First-principles data

Ti substituting for Sc at the coincidence interface of Al3Sc(111) with N-terminated WC-type TaN(0001), most stable site, one solute atom per 0.87 nm², matched at 1:4 surface cells, rotated by 0°, TaN strained by -1.6% and -1.6%
functional: r²SCAN
remark: an idealized interface, with no sites tried inside the TaN
shortest Ti-Al distance from the solute: 2.84 Å
titanium solute atomic volume from Voronoi analysis: 16.5 Å^3